Calculated properties

Task: estimate the DFT-r2SCAN result for Pd3InSn2 in Cmmm.
Answer: lattice constant a 5.651 Å, lattice constant b 9.797 Å, lattice constant c 4.420 Å, density 9.113 g/cm³, mean distance to the nearest neighbour 2.760 Å and mean distance from Pd to its 10 nearest neighbours 2.795 Å

Task: estimate the DFT-PBEsol result for BeSO4 in I-4.
Answer: lattice constant a 4.529 Å, lattice constant c 6.931 Å, density 2.454 g/cm³ and mean distance to the nearest neighbour 1.505 Å
In experiments on BeSO4 (I-4), a = 4.493, c = 6.894 Å (tetragonal) and the density is 2.443 g/cm³ (tetragonal, 298 K).